Calculated properties

RuO₂ [P4₂/mnm, No. 136] was studied in AM05, where its spin moment of Ru equals 0.00 μB.